{"formula": "TcAlGe", "sg": "I4mm", "xc": "r2SCAN meta-GGA", "mass density [g/cm³]": 7.73}
{"formula": "rhombohedral Y3Ir2", "sg": "R-3", "xc": "r2SCAN meta-GGA", "mass density [g/cm³]": 9.23, "decomposition energy ΔEd (compound minus competing phases) [meV/atom]": 20, "atomization energy per atom [eV atom⁻¹]": 6.15, "DOS at the Fermi level [per eV per atom]": 0.54}